First-principles data

compound  symmetry  method  result
C12H9FOS2  P21  r²SCAN + SOC  valence-band spin-splitting energy 0.00 meV; spin splitting of the conduction band 0.00 meV
K4I3Cl  Cmmm  r²SCAN + SOC  valence-band spin-splitting energy 0.00 meV; spin-splitting parameter α of the valence band 0.00 eV Å; spin splitting of the conduction band 0.00 meV; linear spin-splitting coefficient of the conduction band 0.00 eV Å
CH₄FMgNa₃O₇P₂  P2₁/m  r²SCAN + SOC  valence-band spin-splitting energy 0.00 meV; spin-splitting parameter α of the valence band 0.00 eV Å; spin splitting of the conduction band 0.00 meV; linear spin-splitting coefficient of the conduction band 0.00 eV Å
tritin tetraoxide  P4₂/mbc  r²SCAN + SOC  valence-band spin-splitting energy 0.00 meV; spin-splitting parameter α of the valence band 0.00 eV Å; spin splitting of the conduction band 0.00 meV; linear spin-splitting coefficient of the conduction band 0.00 eV Å